DFT results

## Σ5 (310)[001] symmetric tilt CSL boundary in L1₂ Al3Sc with Al substituted by Cl, solute replacing Al at 0.2 Å from the GB plane, coverage of 1 atom per 1.06 nm²
DFT (r2SCAN) results
remark: not checked against measurements
segregation energy from a substitutional site in bulk Al3Sc (negative if bound): -2.08 eV

## substitutional Cl on Sc sites at the Al3Sc(111)/TiN(111) interface (N-terminated TiN), on the most open Sc position, 1 solute per 0.87 nm², 1:4 surface-cell ratio, 0° in-plane rotation, TiN under -3.4% and -3.4% strain
DFT (r2SCAN) results
remark: not checked against measurements; an idealized interface, with no sites tried inside the TiN
segregation energy from a substitutional site in bulk Al3Sc (negative if bound): -1.25 eV